{"formula": "OH/H-terminated Si(100)-(2×1) (one of each per dimer, all OH on the same side of the dimer row)", "case": "surface Si atom (bonded to O and 2 Si, and to C of the adsorbate; 1.4 Å below the adsorbate-free surface's top heavy atom) beside reacted CO (inserted into a surface Si-Si bond), θ = 0.85 nm⁻²", "xc": "r2SCAN on r2SCAN+rVV10 geometries", "remark": "other products may be lower", "ground-state Bader charge of Si [e]": 1.35, "Q_Bader of Si (final state, incl. core-hole charge) [e]": 0.35}
{"formula": "α-quartz SiO2", "sg": "P3221", "case": "Sn on Si's site next to a vacancy of O, charge 0", "xc": "r²SCAN", "Bader charge of one Si atom 2.1 Å from the defect center [e]": 2.69, "average net Bader charge of 3 oxygen atoms at a distance of 2.3 Å from the defect centre [e]": -1.46, "Bader charge of one O atom 2.9 Å from the defect center [e]": -1.61, "average net Bader charge of 2 oxygen atoms at a distance of 3.0 Å from the defect centre [e]": -1.62, "Bader charge of one O atom 3.3 Å from the defect center [e]": -1.62, "Bader charge of one Si atom 3.4 Å from the defect center [e]": 3.22}